Calculated properties

We ran HSE06 on a substitutionally disordered alloy of Mg0.143Zn0.857V2O6 (space group C2/m, monoclinic) and found that its band gap to the lowest conduction band at (0.5, 0.5, 0) on the Brillouin zone boundary is 3.90 eV, its Ec(k ≈ (0.47, 0.36, 0.34)) − E_VBM is 3.90 eV, its band gap to the lowest conduction band at (0, 0, 0.5) on the Brillouin zone boundary is 3.97 eV, its Ec(k ≈ (0.83, 0, −0.24)) − E_VBM is 4.22 eV and its band gap to the lowest conduction band at (1, 0, −0.5) on the Brillouin zone boundary is 4.26 eV.
We ran HSE06 on a random alloy of ZnSiAs1.781P0.219 (space group I-42d) and found that its Ec(k ≈ (0.07, 0, 1)) − E_VBM is 1.94 eV and its band gap to the lowest conduction band at (0.5, 0.5, 0) on the Brillouin zone boundary is 2.08 eV.
We ran HSE06 on a random alloy of W0.619Mo0.381S2 (space group P63/mmc) and found that its K-valley conduction band energy relative to the VBM is 1.58 eV.
We ran HSE06 on a substitutionally disordered alloy of Pt(Se0.1145S0.8855)2 (space group P-3m1, trigonal) and found that its Ec(k ≈ (0.28, 0.33, 0.05)) − E_VBM is 1.29 eV and its Ec(k ≈ (0.11, 0.17, 0.45)) − E_VBM is 1.32 eV.
When a substitutionally disordered alloy of Mg0.357Zn0.643V2O6 (space group C2/m, monoclinic) is calculated with HSE06, the band gap to the lowest conduction band at (0.5, 0.5, 0) on the Brillouin zone boundary is 3.96 eV, the Ec(k ≈ (0.47, 0.36, 0.34)) − E_VBM is 3.96 eV, the band gap to the lowest conduction band at (0, 0, 0.5) on the Brillouin zone boundary is 4.04 eV and the Ec(k ≈ (0.83, 0, −0.24)) − E_VBM is 4.27 eV.
We ran HSE06 on a substitutionally disordered alloy of LaLu0.25Rh0.75O3 (space group Pnma, orthorhombic) and found that its Ec(k ≈ (0.38, 0, 0.35)) − E_VBM is 2.48 eV and its band gap to the lowest conduction band at (0.5, 0, 0.5) on the Brillouin zone boundary is 2.49 eV.
When a substitutionally disordered alloy of Ge0.938Pb0.062Se (space group Pnma, orthorhombic) is calculated with HSE06, the Ec(k ≈ (0, 0.38, 0)) − E_VBM is 1.47 eV, the Ec(k ≈ (0, 0.31, 0.23)) − E_VBM is 1.56 eV, the band gap to the lowest conduction band at (0, 0.5, 0) on the Brillouin zone boundary is 1.70 eV and the Ec(k ≈ (0, 0, 0.32)) − E_VBM is 1.82 eV.
We ran HSE06 on a random alloy of Ti0.1Zr0.9S3 (space group P21/m) and found that its gap from the valence-band maximum to the Γ-point conduction-band edge is 1.97 eV and its band gap to the lowest conduction band at (0.5, 0, 0) on the Brillouin zone boundary is 2.33 eV.